Calculated properties

* amorphous InGaZnO4 (cooled at 270 K/ps), O atom (bonded to 2 In and 1 Ga; 3.56 Å from the defect) at interstitial H (charge -1; as H on metal; nearest metals Zn at 1.6 Å, In at 1.8 Å, Ga at 2.5 Å, Zn at 3.0 Å and In at 3.2 Å): r2SCAN meta-GGA (remark: not checked against measurements; a learned potential made the glass; usually not the lowest form at this charge; without the cell's charged background, about 0.2 eV higher per unit of positive charge; with the core hole its sign may differ) initial-state O 1s core-level shift (CLS) from the mean O binding energy in the defect-free film 0.15 eV, defect-induced initial-state shift in the O 1s binding energy of the same atom -0.06 eV
* a-InGaZnO (In:Ga:Zn = 2:1:3), O atom (bonded to 2 In and 2 Zn; 3.99 Å from the defect) at an O vacancy holding one H (charge +1; as H on metal; the missing O was bonded to 2 In, 1 Ga and 1 Zn; nearest metals In at 2.1 Å, In at 2.3 Å, Ga at 2.3 Å, Zn at 3.0 Å and Zn at 3.4 Å): r2SCAN meta-GGA (remark: not checked against measurements; a learned potential made the glass; without the cell's charged background, about 0.2 eV higher per unit of positive charge; with the core hole its sign may differ) initial-state O 1s core-level shift (CLS) from the mean O binding energy in the defect-free film 0.24 eV, defect-induced initial-state shift in the O 1s binding energy of the same atom -0.07 eV
* a-InGaZnO (In:Ga:Zn = 4:2:3), O atom (bonded to 1 Ga and 2 Zn; 3.97 Å from the defect) at an O vacancy holding two H (charge +2; as one H on metal and a hydroxyl; the missing O was bonded to 3 In and 1 Zn; nearest metals In at 2.0 Å, Zn at 2.1 Å, In at 2.3 Å, In at 2.7 Å and Ga at 3.1 Å): r2SCAN meta-GGA (remark: not checked against measurements; a learned potential made the glass; without the cell's charged background, about 0.2 eV higher per unit of positive charge; with the core hole its sign may differ) initial-state O 1s core-level shift (CLS) from the mean O binding energy in the defect-free film 0.45 eV, defect-induced initial-state shift in the O 1s binding energy of the same atom 0.57 eV
* a-InGaZnO (In:Ga:Zn = 2:1:1), O atom (neighbours In at 2.04 Å (which has 4 O), Zn at 2.07 Å (4 O), In at 2.10 Å (6 O), In at 2.11 Å (6 O)), defect-free, quenched sample 7: r2SCAN meta-GGA (remark: not checked against measurements; a learned potential made the glass) initial-state O 1s core-level shift (CLS) from the mean O binding energy in the defect-free film 0.27 eV
* amorphous In-Zn-O with In:Zn = 1:1, O atom (bonded to 2 In and 2 Zn; 2.80 Å from the defect) at interstitial H (charge -1; as H on metal; nearest metals Zn at 1.7 Å, In at 1.8 Å, Zn at 2.5 Å, In at 2.8 Å and Zn at 3.3 Å): r2SCAN meta-GGA (remark: not checked against measurements; a learned potential made the glass; usually not the lowest form at this charge; without the cell's charged background, about 0.2 eV higher per unit of positive charge; with the core hole its sign may differ) initial-state O 1s core-level shift (CLS) from the mean O binding energy in the defect-free film -0.04 eV, defect-induced initial-state shift in the O 1s binding energy of the same atom 0.03 eV
* amorphous In-Ga-Zn oxide (In:Ga:Zn = 5:1:6), O atom (bonded to 1 In and 3 Zn; 2.53 Å from the defect) at an O vacancy (charge +2; the missing O was bonded to 1 In and 3 Zn; nearest metals Zn at 2.0 Å, In at 2.3 Å, Zn at 2.4 Å, Zn at 2.5 Å and In at 3.6 Å): r2SCAN meta-GGA (remark: not checked against measurements; a learned potential made the glass; without the cell's charged background, about 0.2 eV higher per unit of positive charge; with the core hole its sign may differ) initial-state O 1s core-level shift (CLS) from the mean O binding energy in the defect-free film 0.58 eV, defect-induced initial-state shift in the O 1s binding energy of the same atom 0.64 eV
* a-InGaZnO (In:Ga:Zn = 1:4:1), O atom (bonded to 3 Ga; 3.56 Å from the defect) at an O vacancy (charge 0; the missing O was bonded to 3 Ga; nearest metals Ga at 1.4 Å, Ga at 1.6 Å, Ga at 2.1 Å, Ga at 2.8 Å and Ga at 3.4 Å): r2SCAN meta-GGA (remark: not checked against measurements; a learned potential made the glass; with the core hole its sign may differ) initial-state O 1s core-level shift (CLS) from the mean O binding energy in the defect-free film 0.34 eV, defect-induced initial-state shift in the O 1s binding energy of the same atom 0.14 eV
* a-InGaZnO (In:Ga:Zn = 3:1:1), O atom (bonded to 4 In; 2.86 Å from the defect) at an O vacancy holding one H (charge +1; as H on metal; the missing O was bonded to 3 In and 1 Ga; nearest metals Ga at 1.7 Å, In at 2.3 Å, In at 2.6 Å, In at 2.7 Å and In at 3.3 Å): r2SCAN meta-GGA (remark: not checked against measurements; a learned potential made the glass; without the cell's charged background, about 0.2 eV higher per unit of positive charge; with the core hole its sign may differ) initial-state O 1s core-level shift (CLS) from the mean O binding energy in the defect-free film -0.18 eV, defect-induced initial-state shift in the O 1s binding energy of the same atom -0.15 eV
* amorphous Ga-Zn-O with Ga:Zn = 2:1, O atom (neighbours Ga at 1.80 Å (which has 4 O), Zn at 1.88 Å (4 O), Ga at 2.02 Å (5 O)), defect-free, quenched sample 1: r2SCAN meta-GGA (remark: not checked against measurements; a learned potential made the glass) initial-state O 1s core-level shift (CLS) from the mean O binding energy in the defect-free film -0.05 eV
* a-InGaZnO (In:Ga:Zn = 3:2:1), O atom (bonded to 3 Ga; 2.18 Å from the defect) at an O vacancy (charge +2; the missing O was bonded to 2 In and 2 Ga; nearest metals In at 2.2 Å, Ga at 2.2 Å, Ga at 2.3 Å, In at 2.4 Å and In at 3.0 Å): r2SCAN meta-GGA (remark: not checked against measurements; a learned potential made the glass; includes a lasting rearrangement of the glass; without the cell's charged background, about 0.2 eV higher per unit of positive charge; with the core hole its sign may differ) initial-state O 1s core-level shift (CLS) from the mean O binding energy in the defect-free film 0.80 eV, defect-induced initial-state shift in the O 1s binding energy of the same atom 0.59 eV
* amorphous In-Ga-O with In:Ga = 1:1, O atom (bonded to 2 In and 1 Ga; 3.25 Å from the defect) at interstitial H (charge -1; as a hydroxyl; nearest metals In at 2.7 Å, In at 2.7 Å, Ga at 2.9 Å, In at 3.0 Å and In at 3.0 Å): r2SCAN meta-GGA (remark: not checked against measurements; a learned potential made the glass; metals trap two of the electrons, and in HSE06 such forms are almost never as stable as charge +1; without the cell's charged background, about 0.2 eV higher per unit of positive charge; with the core hole its sign may differ) initial-state O 1s core-level shift (CLS) from the mean O binding energy in the defect-free film -0.23 eV, defect-induced initial-state shift in the O 1s binding energy of the same atom 0.12 eV
* amorphous In-Zn-O with In:Zn = 1:3, O atom (bonded to 4 Zn; 3.13 Å from the defect) at interstitial H (charge -1; as a hydroxyl; nearest metals Zn at 2.3 Å, Zn at 2.4 Å, Zn at 2.5 Å, Zn at 2.7 Å and Zn at 2.9 Å): r2SCAN meta-GGA (remark: not checked against measurements; a learned potential made the glass; it may ionize in a larger cell; metals trap two of the electrons, and in HSE06 such forms are almost never as stable as charge +1; includes a lasting rearrangement of the glass; without the cell's charged background, about 0.2 eV higher per unit of positive charge; with the core hole its sign may differ) initial-state O 1s core-level shift (CLS) from the mean O binding energy in the defect-free film -0.45 eV, defect-induced initial-state shift in the O 1s binding energy of the same atom -0.15 eV
* amorphous In-Zn-O with In:Zn = 1:2, O atom (bonded to 1 In and 3 Zn; 3.37 Å from the defect) at an O vacancy (charge 0; the missing O was bonded to 4 In; nearest metals In at 1.7 Å, In at 1.8 Å, In at 2.5 Å, Zn at 2.9 Å and In at 2.9 Å): r2SCAN meta-GGA (remark: not checked against measurements; a learned potential made the glass; includes a lasting rearrangement of the glass; with the core hole its sign may differ) initial-state O 1s core-level shift (CLS) from the mean O binding energy in the defect-free film -0.36 eV, defect-induced initial-state shift in the O 1s binding energy of the same atom -0.03 eV
* a-InGaZnO (In:Ga:Zn = 2:2:1), O atom (bonded to 3 In and 1 Ga; 3.99 Å from the defect) at interstitial H (charge +1; as a hydroxyl; nearest metals In at 2.6 Å, In at 2.8 Å, In at 2.9 Å, In at 3.0 Å and Ga at 3.1 Å): r2SCAN meta-GGA (remark: not checked against measurements; a learned potential made the glass; without the cell's charged background, about 0.2 eV higher per unit of positive charge; with the core hole its sign may differ) initial-state O 1s core-level shift (CLS) from the mean O binding energy in the defect-free film 0.10 eV, defect-induced initial-state shift in the O 1s binding energy of the same atom 0.26 eV
* amorphous In2O3, O atom (bonded to 3 In; 3.85 Å from the defect) at an O vacancy holding one H (charge +1; as H on metal; the missing O was bonded to 3 In; nearest metals In at 1.9 Å, In at 2.0 Å, In at 2.9 Å, In at 3.6 Å and In at 3.7 Å): r2SCAN meta-GGA (remark: not checked against measurements; a learned potential made the glass; without the cell's charged background, about 0.2 eV higher per unit of positive charge; with the core hole its sign may differ) initial-state O 1s core-level shift (CLS) from the mean O binding energy in the defect-free film 0.12 eV, defect-induced initial-state shift in the O 1s binding energy of the same atom -0.01 eV
* amorphous In-Ga-Zn oxide (In:Ga:Zn = 1:1:2), O atom (bonded to 2 In and 2 Zn; 3.97 Å from the defect) at an O vacancy (charge 0; the missing O was bonded to 2 Ga and 1 Zn; nearest metals Ga at 1.4 Å, Ga at 1.4 Å, Zn at 2.1 Å, In at 3.1 Å and Zn at 3.2 Å): r2SCAN meta-GGA (remark: not checked against measurements; a learned potential made the glass; with the core hole its sign may differ) initial-state O 1s core-level shift (CLS) from the mean O binding energy in the defect-free film -0.18 eV, defect-induced initial-state shift in the O 1s binding energy of the same atom 0.04 eV
* a-InGaZnO (In:Ga:Zn = 10:1:1), O atom (bonded to 3 In; 3.37 Å from the defect) at an O vacancy (charge 0; the missing O was bonded to 4 In; nearest metals In at 2.0 Å, In at 2.0 Å, In at 2.5 Å, In at 3.0 Å and Zn at 3.4 Å): r2SCAN meta-GGA (remark: not checked against measurements; a learned potential made the glass; it may ionize in a larger cell; with the core hole its sign may differ) initial-state O 1s core-level shift (CLS) from the mean O binding energy in the defect-free film -0.31 eV, defect-induced initial-state shift in the O 1s binding energy of the same atom 0.03 eV
* a-InGaZnO (In:Ga:Zn = 2:1:2), O atom (bonded to 2 In, 1 Ga and 1 Zn; 3.16 Å from the defect) at an O vacancy holding one H (charge +1; as H on metal; the missing O was bonded to 3 In and 1 Ga; nearest metals Ga at 1.9 Å, In at 2.2 Å, In at 2.4 Å, In at 2.5 Å and Ga at 3.4 Å): r2SCAN meta-GGA (remark: not checked against measurements; a learned potential made the glass; without the cell's charged background, about 0.2 eV higher per unit of positive charge; with the core hole its sign may differ) initial-state O 1s core-level shift (CLS) from the mean O binding energy in the defect-free film 0.45 eV, defect-induced initial-state shift in the O 1s binding energy of the same atom 0.08 eV
* amorphous In-Ga-Zn oxide (In:Ga:Zn = 3:1:2), O atom (neighbours Zn at 1.83 Å (which has 3 O), In at 2.09 Å (5 O), In at 2.11 Å (6 O); 2.98 Å from the defect) at an O vacancy (charge +2; the missing O was bonded to 2 In and 2 Zn; nearest metals Zn at 1.9 Å, In at 2.2 Å, In at 2.3 Å, Zn at 2.5 Å and In at 3.6 Å): r2SCAN meta-GGA (remark: not checked against measurements; a learned potential made the glass; without the cell's charged background, about 0.2 eV higher per unit of positive charge; with the core hole its sign may differ) initial-state O 1s core-level shift (CLS) from the mean O binding energy in the defect-free film 0.13 eV, defect-induced initial-state shift in the O 1s binding energy of the same atom 0.64 eV
* amorphous-phase Ga₂O₃, O atom (bonded to 3 Ga; 2.88 Å from the defect) at interstitial H (charge -1; as H on metal; nearest metals Ga at 1.6 Å, Ga at 1.9 Å, Ga at 2.8 Å, Ga at 2.9 Å and Ga at 2.9 Å): r2SCAN meta-GGA (remark: not checked against measurements; a learned potential made the glass; usually not the lowest form at this charge; without the cell's charged background, about 0.2 eV higher per unit of positive charge; with the core hole its sign may differ) initial-state O 1s core-level shift (CLS) from the mean O binding energy in the defect-free film 0.42 eV, defect-induced initial-state shift in the O 1s binding energy of the same atom -0.22 eV
* amorphous In-Ga-Zn oxide (In:Ga:Zn = 1:3:6), O atom (bonded to 1 In and 2 Zn; 2.22 Å from the defect) at interstitial H (charge +1; as a hydroxyl; nearest metals Zn at 2.5 Å, In at 2.5 Å, Zn at 2.8 Å, In at 2.8 Å and Zn at 2.8 Å): r2SCAN meta-GGA (remark: not checked against measurements; a learned potential made the glass; without the cell's charged background, about 0.2 eV higher per unit of positive charge; with the core hole its sign may differ) initial-state O 1s core-level shift (CLS) from the mean O binding energy in the defect-free film -0.07 eV, defect-induced initial-state shift in the O 1s binding energy of the same atom 0.26 eV
* amorphous In-Ga oxide (In:Ga = 3:1), O atom (bonded to 2 In and 1 Ga; 3.56 Å from the defect) at an O vacancy (charge 0; the missing O was bonded to 2 In and 1 Ga; nearest metals Ga at 1.6 Å, In at 2.0 Å, In at 2.6 Å, In at 2.9 Å and In at 3.7 Å): r2SCAN meta-GGA (remark: not checked against measurements; a learned potential made the glass; with the core hole its sign may differ) initial-state O 1s core-level shift (CLS) from the mean O binding energy in the defect-free film -0.13 eV, defect-induced initial-state shift in the O 1s binding energy of the same atom 0.06 eV
* amorphous In-Ga-Zn oxide (In:Ga:Zn = 1:3:2), O atom (bonded to 2 Ga and 1 Zn; 2.74 Å from the defect) at an O vacancy (charge 0; the missing O was bonded to 3 In and 1 Ga; nearest metals Ga at 1.7 Å, In at 2.2 Å, In at 2.5 Å, In at 2.6 Å and Zn at 3.1 Å): r2SCAN meta-GGA (remark: not checked against measurements; a learned potential made the glass; with the core hole its sign may differ) initial-state O 1s core-level shift (CLS) from the mean O binding energy in the defect-free film -0.08 eV, defect-induced initial-state shift in the O 1s binding energy of the same atom -0.22 eV